Simulation summary

zinc gallium selenide (ZnGa₂Se₄) (space group C2, #5); optB86b-vdW; calculated bandgap energy: 1.44 eV; vs experiment: ZnGa2Se4 (phase not stated): band gap 2.2 eV (298 K, approximate; structure uncertain)